Calculated properties

With G0W0@ωB97X-D3(BJ)//ωB97X-D3(BJ), we obtain for gaseous Sn(NEtMe)4 (name: tetrakis(ethylmethylamido)tin) (remark: not checked against measurements) a negative of the energy of occupied level 20 relative to vacuum, counted from the highest, degenerate levels grouped of 19.1 eV, a negative of the energy of occupied level 21 relative to vacuum, counted from the highest, degenerate levels grouped of 19.7 eV, a negative of the energy of occupied level 22 relative to vacuum, counted from the highest, degenerate levels grouped of 21.3 eV, a negative of the energy of occupied level 23 relative to vacuum, counted from the highest, degenerate levels grouped of 23.7 eV and a negative of the energy of occupied level 24 relative to vacuum, counted from the highest, degenerate levels grouped of 27.1 eV.